With PBEsol, we obtain for the band of the rock of SiH2 bonded to C and Ge (mixed with the rock of CH3 bonded to Si; one mode per cell) at the reacting site after the step SiH3CH3(g) → SiH2CH3* + H* (at the two atoms of one dimer (bare Ge and bare Ge)) on Si(001)-(2×1) surface terminated with hydrogen except at the reaction site (2.4 nm² cell) (remark: the product may have lower forms) an ω_harm of 409 cm-1.

Calculations on the band of the Si-O stretch of OH bonded to Si (mixed with the motion of the slab's own bonds; 3 modes per cell) at the reacting site before the step O-H* + SiH3(NiPr2) → O-SiH3* + HNiPr2 on SiO2 (amorphous, surface OH: 4.1 nm⁻²) (1.5 nm² cell) with rev-vdW-DF2 (remark: such values missed their lab check in r2SCAN+rVV10; one small patch, and a learned potential made the glass) yield an intensity-weighted centroid of the harmonic frequencies of 935 cm-1.